Task: estimate the PBEsol on HSE06 geometries result for aluminum-site iron (FeAl) in w-aluminium nitride (charge +1, spin 2, about C3v symmetry, nucleus: N with 3 Al at 1.90 to 1.94 Å and 1 Fe at 1.91 Å, 1.91 Å from the atom with the most spin, mean of 3 alike).
Answer: a_iso(¹⁴N) 3.71 MHz, nitrogen-14 anisotropic hyperfine parameter (A∥ − a)/2 1.17 MHz, C_Q(¹⁴N) 0.88 MHz and Voronoi atomic spin population ρ 0.198 electrons

Q: What does r2SCAN on HSE06 geometries give for the magnesium–hydrogen complex (Mg_B–H_i) in c-boron nitride (charge -1, spin 1/2, about C3v symmetry, nucleus: N with 4 B at 1.54 to 1.61 Å, 1.83 Å from the atom with the most spin, mean of 3 alike) (remark: this charge is never the stable one; in a test radical the isotropic part was over 25% off the all-electron value)?
A: The a_iso(¹⁴N) is 24.9 MHz and the nitrogen-14 anisotropic hyperfine parameter (A∥ − a)/2 is 3.15 MHz.